Within PBE+D3(BJ), a 2D sheet of rhombohedral ScSbSe₂Te [R3m, no. 160] (2-layer) is found to have a cleavage energy of 0.48 J/m2.